Relaxed structures from a DFT study of Zn on Ti's site at the top of the slip by 1/3[-12-10] on (10-10) in Ti (P63/mmc)

They can include metastable forms and reference structures, such as a clean host or a free molecule. Learned potentials proposed many of the starting structures, and made any amorphous part.

A guest at one site (Ti143Zn, net moment 1.8 μB), relaxed in r2SCAN with the slip held:
144
Lattice="5.8718 -9.2776 0 5.8718 9.2776 0 0.4404 0 23.0666" pbc="T T T"
Ti 5.873 -5.798 0.773
Ti 2.935 -1.162 0.772
Ti 5.871 -1.158 0.776
Ti 8.807 -1.158 0.774
Ti 2.935 3.481 0.772
Ti 5.871 3.478 0.776
Ti 8.807 3.477 0.774
Ti 5.873 8.118 0.773
Ti 4.404 -3.482 1.643
Ti 7.339 -3.473 1.642
Ti 1.469 1.16 1.642
Ti 4.402 1.16 1.637
Ti 10.275 1.16 1.644
Ti 4.404 5.801 1.643
Ti 7.339 5.793 1.642
Ti 7.341 1.16 1.654
Ti 4.402 -5.803 3.315
Ti 7.338 -5.793 3.307
Ti 1.467 -1.165 3.307
Ti 4.405 -1.158 3.305
Ti 7.342 -1.161 3.329
Ti 10.274 -1.156 3.315
Ti 4.405 3.477 3.305
Ti 7.342 3.481 3.329
Ti 5.876 -8.118 4.203
Ti 2.944 -3.486 4.204
Ti 5.864 -3.474 4.207
Ti 8.816 -3.472 4.204
Ti 2.934 1.16 4.198
Ti 5.869 1.16 4.207
Ti 8.808 1.16 4.222
Ti 5.864 5.793 4.207
Ti 5.876 -5.798 5.838
Ti 2.931 -1.18 5.83
Ti 2.931 3.499 5.83
Ti 5.876 8.118 5.838
Ti 5.862 -1.156 5.85
Ti 8.818 -1.154 5.86
Ti 5.862 3.476 5.85
Ti 8.818 3.474 5.86
Ti 4.413 -3.457 6.806
Ti 7.333 -3.461 6.755
Ti 1.494 1.16 6.751
Ti 4.374 1.16 6.755
Ti 7.32 1.16 6.79
Ti 10.294 1.16 6.789
Ti 4.413 5.776 6.806
Ti 7.333 5.78 6.755
Ti 7.357 -5.766 8.283
Ti 1.486 -1.192 8.283
Ti 7.329 -1.138 8.332
Ti 7.329 3.457 8.332
Ti 4.436 -5.799 8.351
Ti 10.308 -1.159 8.351
Ti 4.365 -1.097 8.397
Ti 4.365 3.417 8.397
Ti 2.924 -3.462 9.333
Ti 8.796 -3.496 9.333
Zn 2.827 1.16 9.315
Ti 5.876 -8.118 9.427
Ti 5.891 -3.443 9.408
Ti 8.842 1.16 9.403
Ti 5.891 5.763 9.408
Ti 5.927 1.16 9.518
Ti 4.836 -5.802 11.006
Ti 7.752 -5.79 10.953
Ti 1.88 -1.168 10.953
Ti 7.764 -1.167 10.978
Ti 10.708 -1.156 11.006
Ti 7.764 3.487 10.978
Ti 4.897 -1.172 11.089
Ti 4.897 3.491 11.089
Ti 3.372 -3.478 12.024
Ti 9.244 -3.48 12.024
Ti 3.397 1.16 11.964
Ti 6.281 -8.118 12.079
Ti 6.324 -3.493 12.067
Ti 6.325 1.16 12.118
Ti 9.232 1.16 12.067
Ti 6.324 5.812 12.067
Ti 6.307 -5.797 13.619
Ti 9.245 -1.169 13.607
Ti 3.363 -1.144 13.579
Ti 3.363 3.463 13.579
Ti 9.245 3.489 13.607
Ti 6.307 8.117 13.619
Ti 6.333 -1.17 13.651
Ti 6.333 3.489 13.651
Ti 4.838 -3.467 14.538
Ti 1.917 1.16 14.519
Ti 4.827 1.16 14.528
Ti 4.838 5.787 14.538
Ti 7.79 -3.488 14.554
Ti 7.787 1.16 14.573
Ti 10.712 1.16 14.558
Ti 7.79 5.807 14.554
Ti 4.841 -5.793 16.181
Ti 7.784 -5.806 16.178
Ti 1.912 -1.152 16.178
Ti 4.836 -1.157 16.18
Ti 7.788 -1.165 16.195
Ti 10.713 -1.165 16.181
Ti 4.836 3.476 16.18
Ti 7.788 3.484 16.195
Ti 6.311 -8.118 17.067
Ti 3.377 -3.476 17.078
Ti 6.312 -3.479 17.066
Ti 9.249 -3.482 17.078
Ti 3.377 1.16 17.071
Ti 6.308 1.16 17.068
Ti 9.252 1.16 17.087
Ti 6.312 5.798 17.066
Ti 6.312 -5.798 18.742
Ti 3.375 -1.157 18.746
Ti 6.31 -1.159 18.744
Ti 3.375 3.477 18.746
Ti 6.31 3.479 18.744
Ti 6.312 8.118 18.742
Ti 9.251 -1.162 18.752
Ti 9.251 3.482 18.752
Ti 4.845 -3.478 19.616
Ti 7.779 -3.478 19.614
Ti 1.907 1.16 19.614
Ti 4.844 1.16 19.615
Ti 7.78 1.16 19.615
Ti 10.717 1.16 19.618
Ti 4.845 5.797 19.616
Ti 7.779 5.798 19.614
Ti 4.846 -5.798 21.298
Ti 7.779 -5.798 21.295
Ti 1.908 -1.16 21.295
Ti 4.844 -1.158 21.298
Ti 7.779 -1.161 21.297
Ti 10.718 -1.16 21.298
Ti 4.844 3.478 21.298
Ti 7.779 3.48 21.297
Ti 6.312 -8.118 22.159
Ti 3.377 -3.48 22.158
Ti 6.312 -3.478 22.16
Ti 9.248 -3.478 22.158
Ti 3.375 1.16 22.158
Ti 6.315 1.16 22.16
Ti 9.247 1.16 22.159
Ti 6.312 5.797 22.16

A guest at one site (Ti143Zn, net moment 1.4 μB), relaxed in r2SCAN with the slip held:
144
Lattice="5.8718 -9.2776 0 5.8718 9.2776 0 0.4404 0 23.0666" pbc="T T T"
Ti 5.866 -5.799 0.785
Ti 2.933 -1.158 0.776
Ti 5.875 -1.16 0.78
Ti 8.805 -1.161 0.776
Ti 2.941 3.479 0.782
Ti 5.868 3.479 0.784
Ti 8.812 3.479 0.781
Ti 5.875 8.118 0.78
Ti 7.342 1.162 1.647
Ti 7.342 5.796 1.647
Ti 4.403 -3.474 1.651
Ti 7.34 -3.49 1.651
Ti 1.469 1.17 1.651
Ti 4.402 1.155 1.652
Ti 10.275 1.154 1.651
Ti 4.402 5.803 1.652
Ti 4.4 -5.799 3.319
Ti 1.472 -1.159 3.31
Ti 4.402 -1.161 3.337
Ti 7.344 -1.16 3.31
Ti 10.274 -1.158 3.337
Ti 4.401 3.479 3.319
Ti 7.34 3.479 3.329
Ti 7.341 -5.799 3.351
Ti 5.877 -8.113 4.21
Ti 2.932 -3.478 4.215
Ti 5.877 -3.484 4.21
Ti 8.806 -3.487 4.218
Ti 2.934 1.167 4.218
Ti 5.872 1.16 4.201
Ti 8.803 1.158 4.215
Ti 5.872 5.798 4.201
Ti 5.898 -1.179 5.839
Ti 5.898 8.138 5.839
Ti 5.829 -5.799 5.862
Ti 8.79 -1.194 5.856
Ti 2.918 -1.126 5.856
Ti 2.967 3.479 5.894
Ti 5.874 3.479 5.856
Ti 8.8 3.479 5.869
Ti 7.316 -3.555 6.821
Ti 4.387 -3.453 6.755
Ti 4.446 1.139 6.776
Ti 7.339 1.147 6.758
Ti 10.259 1.133 6.755
Ti 1.444 1.236 6.821
Ti 4.446 5.819 6.776
Ti 7.339 5.811 6.758
Ti 4.475 -5.799 8.338
Ti 7.335 -1.194 8.294
Ti 1.464 -1.125 8.294
Ti 7.315 3.479 8.32
Zn 7.339 -5.799 8.355
Ti 4.421 -1.172 8.377
Ti 10.293 -1.147 8.377
Ti 4.332 3.479 8.363
Ti 2.938 -3.508 9.339
Ti 8.805 -3.444 9.287
Ti 2.933 1.124 9.287
Ti 8.81 1.189 9.339
Ti 5.878 -8.116 9.409
Ti 5.878 -3.481 9.409
Ti 5.866 1.192 9.427
Ti 5.866 5.766 9.427
Ti 7.755 -1.174 10.943
Ti 1.883 -1.145 10.943
Ti 7.762 -5.799 10.966
Ti 4.863 -1.161 11.041
Ti 10.734 -1.159 11.041
Ti 7.787 3.479 10.978
Ti 4.832 -5.799 11.051
Ti 4.881 3.479 11.074
Ti 3.365 -3.468 12.018
Ti 9.238 -3.494 11.979
Ti 9.237 1.149 12.018
Ti 3.366 1.175 11.979
Ti 6.317 -8.11 12.066
Ti 6.317 -3.487 12.066
Ti 6.329 1.157 12.074
Ti 6.329 5.802 12.074
Ti 6.319 -5.799 13.634
Ti 6.322 -1.164 13.621
Ti 9.238 -1.173 13.592
Ti 3.366 -1.147 13.592
Ti 3.366 3.479 13.604
Ti 6.326 3.479 13.647
Ti 9.239 3.479 13.609
Ti 6.322 8.122 13.621
Ti 4.838 -3.477 14.534
Ti 7.786 -3.482 14.542
Ti 1.915 1.162 14.542
Ti 4.84 1.161 14.528
Ti 10.71 1.158 14.534
Ti 4.84 5.797 14.528
Ti 7.785 1.158 14.554
Ti 7.785 5.801 14.554
Ti 4.839 -5.799 16.18
Ti 7.784 -5.799 16.186
Ti 1.913 -1.157 16.184
Ti 4.84 -1.158 16.174
Ti 7.784 -1.163 16.184
Ti 10.712 -1.162 16.174
Ti 4.839 3.479 16.179
Ti 7.787 3.479 16.196
Ti 6.311 -8.118 17.065
Ti 3.379 -3.477 17.078
Ti 6.311 -3.479 17.065
Ti 9.249 -3.479 17.072
Ti 3.377 1.16 17.072
Ti 6.309 1.16 17.067
Ti 9.251 1.158 17.078
Ti 6.309 5.798 17.067
Ti 6.31 -5.799 18.744
Ti 3.377 -1.158 18.746
Ti 6.312 -1.161 18.741
Ti 9.249 -1.162 18.746
Ti 3.378 3.479 18.748
Ti 6.31 3.479 18.747
Ti 6.312 8.119 18.741
Ti 9.25 3.479 18.751
Ti 4.845 -3.477 19.618
Ti 7.779 -3.481 19.616
Ti 1.907 1.162 19.616
Ti 4.845 1.158 19.618
Ti 7.779 1.16 19.615
Ti 10.717 1.158 19.618
Ti 4.845 5.8 19.618
Ti 7.779 5.798 19.615
Ti 4.846 -5.799 21.299
Ti 7.779 -5.799 21.306
Ti 1.908 -1.16 21.296
Ti 4.845 -1.16 21.302
Ti 7.779 -1.16 21.296
Ti 10.717 -1.16 21.302
Ti 4.843 3.479 21.299
Ti 7.779 3.479 21.302
Ti 6.313 -8.118 22.166
Ti 3.377 -3.479 22.162
Ti 6.313 -3.479 22.166
Ti 9.248 -3.48 22.164
Ti 3.376 1.16 22.164
Ti 6.311 1.16 22.165
Ti 9.249 1.16 22.162
Ti 6.311 5.798 22.165

A guest at one site (Ti143Zn, net moment 0.5 μB), relaxed in r2SCAN with the slip held:
144
Lattice="5.8718 -9.2776 0 5.8718 9.2776 0 0.4404 0 23.0666" pbc="T T T"
Ti 5.87 -5.796 0.771
Ti 2.937 -1.161 0.77
Ti 5.873 -1.159 0.786
Ti 8.807 -1.16 0.782
Ti 2.937 3.48 0.77
Ti 5.873 3.479 0.786
Ti 8.807 3.479 0.782
Ti 5.87 8.115 0.771
Ti 7.341 -3.471 1.644
Ti 1.469 1.16 1.643
Ti 4.403 1.16 1.647
Ti 10.275 1.16 1.647
Ti 7.341 5.79 1.644
Ti 4.402 -3.477 1.654
Ti 7.342 1.16 1.657
Ti 4.402 5.797 1.654
Ti 4.407 -5.8 3.321
Ti 7.34 -5.773 3.301
Ti 1.468 -1.185 3.301
Ti 4.397 -1.156 3.325
Ti 10.279 -1.158 3.321
Ti 7.343 -1.149 3.335
Ti 4.397 3.475 3.325
Ti 7.343 3.469 3.335
Ti 5.907 -8.118 4.186
Ti 2.942 -3.472 4.22
Ti 5.864 -3.479 4.21
Ti 8.813 -3.486 4.22
Ti 2.901 1.16 4.192
Ti 5.851 1.16 4.221
Ti 8.832 1.16 4.232
Ti 5.864 5.798 4.21
Ti 5.884 -5.827 5.854
Ti 5.862 -1.156 5.853
Ti 8.82 -1.162 5.857
Ti 2.922 -1.126 5.878
Ti 2.922 3.446 5.878
Ti 5.862 3.475 5.853
Ti 8.82 3.482 5.857
Ti 5.884 8.146 5.854
Ti 7.326 -3.512 6.747
Zn 1.452 1.16 6.711
Ti 7.326 5.832 6.747
Ti 4.416 -3.466 6.768
Ti 4.396 1.16 6.83
Ti 7.336 1.16 6.775
Ti 10.307 1.16 6.837
Ti 4.416 5.785 6.768
Ti 7.327 -5.802 8.277
Ti 1.456 -1.156 8.277
Ti 7.339 -1.161 8.306
Ti 7.339 3.48 8.306
Ti 4.378 -5.756 8.379
Ti 4.443 -1.173 8.418
Ti 10.25 -1.202 8.379
Ti 4.443 3.493 8.418
Ti 2.881 1.16 9.228
Ti 5.872 -8.118 9.341
Ti 2.904 -3.46 9.316
Ti 8.776 -3.498 9.316
Ti 8.813 1.16 9.349
Ti 5.913 -3.483 9.453
Ti 5.904 1.16 9.458
Ti 5.913 5.803 9.453
Ti 7.759 -5.833 10.896
Ti 7.752 -1.177 10.943
Ti 1.887 -1.126 10.896
Ti 7.752 3.496 10.943
Ti 4.853 -5.804 11.052
Ti 4.885 -1.158 11.101
Ti 10.725 -1.155 11.052
Ti 4.885 3.477 11.101
Ti 6.318 -8.118 12.034
Ti 3.359 -3.47 11.999
Ti 9.231 -3.488 11.999
Ti 3.379 1.16 11.977
Ti 9.215 1.16 12.035
Ti 6.328 -3.492 12.092
Ti 6.339 1.16 12.105
Ti 6.328 5.812 12.092
Ti 6.325 -5.81 13.62
Ti 3.359 -1.153 13.6
Ti 6.333 -1.162 13.645
Ti 9.232 -1.168 13.602
Ti 3.359 3.472 13.6
Ti 6.333 3.481 13.645
Ti 9.232 3.487 13.602
Ti 6.325 8.129 13.62
Ti 4.841 -3.477 14.53
Ti 1.915 1.16 14.536
Ti 4.839 1.16 14.532
Ti 10.71 1.16 14.523
Ti 4.841 5.796 14.53
Ti 7.782 -3.484 14.556
Ti 7.787 1.16 14.574
Ti 7.782 5.804 14.556
Ti 4.839 -5.799 16.171
Ti 7.783 -5.803 16.186
Ti 1.912 -1.155 16.186
Ti 4.84 -1.159 16.178
Ti 7.786 -1.164 16.198
Ti 10.711 -1.159 16.171
Ti 4.84 3.478 16.178
Ti 7.786 3.484 16.198
Ti 6.309 -8.118 17.063
Ti 3.38 -3.477 17.076
Ti 6.308 -3.481 17.069
Ti 9.252 -3.481 17.076
Ti 3.379 1.16 17.074
Ti 6.309 1.16 17.07
Ti 9.252 1.16 17.083
Ti 6.308 5.8 17.069
Ti 6.31 -5.8 18.742
Ti 3.377 -1.158 18.747
Ti 6.31 -1.16 18.747
Ti 9.252 -1.162 18.75
Ti 3.377 3.478 18.747
Ti 6.31 3.48 18.747
Ti 9.252 3.481 18.75
Ti 6.31 8.12 18.742
Ti 4.845 -3.478 19.619
Ti 7.779 -3.478 19.614
Ti 1.907 1.16 19.615
Ti 4.846 1.16 19.618
Ti 7.78 1.16 19.617
Ti 10.716 1.16 19.619
Ti 4.845 5.797 19.619
Ti 7.779 5.797 19.614
Ti 4.846 -5.799 21.3
Ti 7.779 -5.796 21.297
Ti 1.907 -1.163 21.297
Ti 4.844 -1.158 21.302
Ti 7.78 -1.158 21.301
Ti 10.718 -1.159 21.3
Ti 4.844 3.477 21.302
Ti 7.78 3.478 21.301
Ti 6.315 -8.118 22.163
Ti 3.378 -3.482 22.161
Ti 6.31 -3.475 22.163
Ti 9.249 -3.476 22.161
Ti 3.373 1.16 22.16
Ti 6.312 1.16 22.17
Ti 9.249 1.16 22.168
Ti 6.31 5.794 22.163

A guest at one site (Ti143Zn), relaxed in r2SCAN with the slip held:
144
Lattice="5.8718 -9.2776 0 5.8718 9.2776 0 0.4404 0 23.0666" pbc="T T T"
Ti 5.899 -5.799 0.738
Ti 5.845 3.479 0.738
Ti 5.872 -1.159 0.787
Ti 8.808 -1.202 0.77
Ti 2.936 -1.117 0.77
Zn 2.935 3.479 0.785
Ti 8.808 3.479 0.769
Ti 5.872 8.118 0.787
Ti 4.408 -3.479 1.632
Ti 7.359 -3.493 1.631
Ti 1.488 1.174 1.631
Ti 4.384 1.174 1.631
Ti 7.336 1.159 1.632
Ti 10.28 1.159 1.632
Ti 4.384 5.784 1.631
Ti 7.336 5.799 1.632
Ti 4.421 -5.799 3.296
Ti 7.387 -5.799 3.308
Ti 1.469 -1.162 3.306
Ti 4.403 -1.162 3.306
Ti 7.341 -1.158 3.306
Ti 10.275 -1.158 3.306
Ti 4.356 3.479 3.309
Ti 7.323 3.479 3.296
Ti 5.88 -8.115 4.19
Ti 2.936 -3.489 4.191
Ti 5.88 -3.482 4.19
Ti 8.808 -3.454 4.231
Ti 2.936 1.134 4.231
Ti 5.864 1.162 4.189
Ti 8.808 1.17 4.191
Ti 5.864 5.796 4.189
Ti 5.88 -5.799 5.833
Ti 2.936 -1.17 5.844
Ti 5.872 -1.16 5.83
Ti 8.808 -1.149 5.844
Ti 2.936 3.479 5.841
Ti 5.864 3.479 5.83
Ti 8.808 3.479 5.827
Ti 5.872 8.118 5.83
Ti 4.405 -3.482 6.76
Ti 7.339 -3.476 6.783
Ti 1.467 1.157 6.783
Ti 4.406 1.156 6.782
Ti 7.338 1.161 6.76
Ti 10.276 1.163 6.76
Ti 4.406 5.802 6.782
Ti 7.338 5.797 6.76
Ti 4.405 -5.799 8.333
Ti 7.341 -5.799 8.34
Ti 1.466 -1.164 8.339
Ti 4.406 -1.165 8.339
Ti 7.338 -1.155 8.339
Ti 10.278 -1.154 8.339
Ti 4.403 3.479 8.336
Ti 7.338 3.479 8.328
Ti 5.87 -8.117 9.383
Ti 2.934 -3.483 9.376
Ti 5.87 -3.48 9.383
Ti 8.809 -3.476 9.387
Ti 2.938 1.157 9.387
Ti 5.874 1.161 9.384
Ti 8.806 1.163 9.376
Ti 5.874 5.797 9.384
Ti 4.846 -5.799 11.007
Ti 7.784 -5.799 11.012
Ti 1.908 -1.163 11.007
Ti 4.844 -1.162 11.007
Ti 7.78 -1.157 11.007
Ti 10.716 -1.158 11.007
Ti 4.842 3.479 11.007
Ti 7.777 3.479 11
Ti 3.376 -3.481 12.047
Ti 9.248 1.162 12.047
Ti 6.314 -8.118 12.051
Ti 6.314 -3.479 12.051
Ti 9.248 -3.48 12.054
Ti 3.376 1.161 12.054
Ti 6.31 1.16 12.052
Ti 6.31 5.798 12.052
Ti 6.313 -5.799 13.622
Ti 3.376 -1.16 13.619
Ti 6.312 -1.16 13.621
Ti 9.248 -1.159 13.619
Ti 3.377 3.479 13.627
Ti 6.311 3.479 13.62
Ti 9.247 3.479 13.621
Ti 6.312 8.118 13.621
Ti 4.845 -3.479 14.55
Ti 7.78 -3.48 14.555
Ti 1.908 1.161 14.555
Ti 4.844 1.161 14.556
Ti 7.779 1.16 14.55
Ti 10.717 1.16 14.55
Ti 4.844 5.798 14.556
Ti 7.779 5.799 14.55
Ti 4.848 -5.799 16.193
Ti 7.779 -5.799 16.199
Ti 1.91 -1.16 16.19
Ti 4.842 -1.161 16.19
Ti 7.782 -1.159 16.19
Ti 10.714 -1.159 16.19
Ti 4.846 3.479 16.198
Ti 7.776 3.479 16.193
Ti 6.315 -8.121 17.081
Ti 3.376 -3.48 17.076
Ti 6.315 -3.476 17.081
Ti 9.248 -3.487 17.082
Ti 3.376 1.168 17.082
Ti 6.309 1.157 17.082
Ti 9.248 1.161 17.076
Ti 6.309 5.802 17.082
Ti 3.376 -1.152 18.742
Ti 9.248 -1.168 18.742
Ti 6.31 -5.799 18.757
Ti 6.312 -1.16 18.765
Ti 3.376 3.479 18.779
Ti 6.314 3.479 18.756
Ti 9.248 3.479 18.755
Ti 6.312 8.118 18.765
Ti 4.836 -3.474 19.611
Ti 7.782 -3.487 19.631
Ti 1.91 1.167 19.631
Ti 4.843 1.167 19.631
Ti 7.788 1.155 19.611
Ti 10.708 1.155 19.611
Ti 4.843 5.791 19.631
Ti 7.788 5.804 19.611
Ti 4.845 -5.799 21.299
Ti 7.796 -1.171 21.299
Ti 10.7 -1.171 21.3
Ti 1.924 -1.148 21.299
Ti 4.829 -1.148 21.3
Ti 7.779 3.479 21.299
Ti 7.762 -5.799 21.353
Ti 4.862 3.479 21.353
Ti 6.289 -8.144 22.144
Ti 6.289 -3.453 22.144
Ti 6.336 1.134 22.143
Ti 6.336 5.824 22.143
Ti 3.376 -3.472 22.153
Ti 9.248 -3.502 22.188
Ti 3.377 1.183 22.188
Ti 9.248 1.153 22.153

A guest at one site (Ti143Zn, net moment 0.1 μB), relaxed in r2SCAN with the slip held:
144
Lattice="5.8718 -9.2776 0 5.8718 9.2776 0 0.4404 0 23.0666" pbc="T T T"
Ti 5.92 -5.799 0.767
Ti 2.935 -1.161 0.763
Ti 5.873 -1.158 0.763
Ti 8.807 -1.158 0.763
Ti 2.887 3.479 0.766
Ti 5.854 3.479 0.752
Ti 8.826 3.479 0.753
Ti 5.873 8.116 0.763
Ti 4.412 -3.483 1.628
Ti 4.396 1.163 1.628
Ti 7.34 1.171 1.631
Ti 10.284 1.163 1.628
Ti 4.396 5.795 1.628
Ti 7.34 5.787 1.631
Ti 7.34 -3.452 1.668
Ti 1.468 1.133 1.668
Ti 4.408 -5.799 3.306
Ti 7.339 -5.799 3.313
Ti 1.468 -1.168 3.318
Ti 4.404 -1.16 3.304
Ti 7.34 -1.151 3.318
Ti 10.276 -1.159 3.304
Ti 4.399 3.479 3.306
Ti 7.34 3.479 3.302
Ti 5.87 -8.12 4.213
Ti 2.936 -3.481 4.194
Ti 5.87 -3.477 4.213
Ti 8.81 -3.477 4.213
Ti 2.938 1.157 4.213
Ti 5.871 1.161 4.194
Ti 8.808 1.161 4.194
Ti 5.871 5.797 4.194
Ti 5.874 -5.799 5.843
Ti 2.939 -1.165 5.841
Ti 5.87 -1.155 5.841
Ti 8.811 -1.155 5.841
Ti 2.933 3.479 5.841
Ti 5.869 3.479 5.831
Ti 8.81 3.479 5.832
Ti 5.87 8.113 5.841
Ti 4.404 -3.481 6.773
Ti 7.34 -3.475 6.775
Ti 1.468 1.156 6.775
Ti 4.403 1.16 6.773
Ti 7.339 1.163 6.768
Ti 10.276 1.161 6.773
Ti 4.403 5.798 6.773
Ti 7.339 5.795 6.768
Ti 4.4 -5.799 8.344
Ti 7.34 -5.799 8.344
Ti 1.469 -1.162 8.343
Ti 4.404 -1.16 8.342
Ti 7.34 -1.157 8.343
Ti 10.276 -1.159 8.342
Ti 4.406 3.479 8.338
Ti 7.338 3.479 8.338
Ti 5.872 -8.116 9.388
Ti 2.934 -3.479 9.384
Ti 5.872 -3.481 9.388
Ti 8.809 -3.48 9.39
Ti 2.938 1.161 9.39
Ti 5.872 1.159 9.385
Ti 8.806 1.16 9.384
Ti 5.872 5.799 9.385
Ti 4.848 -5.799 11.015
Ti 7.781 -5.799 11.017
Ti 1.908 -1.16 11.011
Ti 4.844 -1.159 11.011
Ti 7.78 -1.159 11.011
Ti 10.716 -1.16 11.011
Ti 4.841 3.479 11.007
Ti 7.78 3.479 11.01
Ti 6.313 -8.117 12.056
Ti 3.377 -3.48 12.051
Ti 6.313 -3.48 12.056
Ti 9.248 -3.48 12.058
Ti 3.376 1.161 12.058
Ti 6.311 1.161 12.051
Ti 9.249 1.16 12.051
Ti 6.311 5.798 12.051
Ti 6.311 -5.799 13.632
Ti 3.375 -1.161 13.623
Ti 6.314 -1.16 13.623
Ti 9.247 -1.159 13.623
Ti 3.379 3.479 13.631
Ti 6.309 3.479 13.625
Ti 9.251 3.479 13.626
Ti 6.314 8.118 13.623
Ti 7.78 1.16 14.548
Ti 7.78 5.798 14.548
Ti 4.847 -3.477 14.555
Ti 7.781 -3.488 14.556
Ti 1.909 1.168 14.556
Ti 4.842 1.157 14.555
Ti 10.718 1.157 14.555
Ti 4.842 5.802 14.555
Ti 4.842 -5.799 16.195
Ti 7.78 -5.799 16.219
Ti 1.908 -1.153 16.181
Ti 4.844 -1.16 16.204
Ti 7.78 -1.167 16.181
Ti 10.716 -1.16 16.204
Ti 4.846 3.479 16.195
Ti 7.78 3.479 16.192
Ti 6.313 -8.111 17.087
Ti 3.368 -3.474 17.069
Ti 6.313 -3.486 17.087
Ti 9.247 -3.486 17.087
Ti 3.375 1.167 17.087
Ti 6.321 1.155 17.069
Ti 9.24 1.155 17.069
Ti 6.321 5.803 17.069
Ti 6.328 -1.172 18.748
Ti 9.232 -1.171 18.748
Ti 3.361 -1.148 18.748
Ti 6.311 3.479 18.747
Ti 9.248 3.479 18.746
Ti 6.328 8.13 18.748
Ti 6.293 -5.799 18.8
Ti 3.396 3.479 18.8
Ti 4.82 -3.453 19.601
Ti 7.78 -3.503 19.643
Ti 4.869 1.132 19.601
Ti 10.691 1.133 19.601
Ti 1.909 1.184 19.643
Ti 7.78 1.153 19.609
Ti 4.869 5.826 19.601
Ti 7.78 5.805 19.609
Ti 4.87 -5.799 21.259
Zn 7.779 -5.799 21.304
Ti 4.844 -1.16 21.312
Ti 7.781 -1.202 21.293
Ti 10.716 -1.159 21.312
Ti 1.909 -1.117 21.293
Ti 4.818 3.479 21.258
Ti 7.78 3.479 21.291
Ti 6.333 -8.101 22.146
Ti 3.38 -3.478 22.148
Ti 6.333 -3.496 22.146
Ti 9.228 -3.496 22.145
Ti 3.356 1.176 22.145
Ti 6.308 1.159 22.148
Ti 9.252 1.159 22.148
Ti 6.308 5.799 22.148
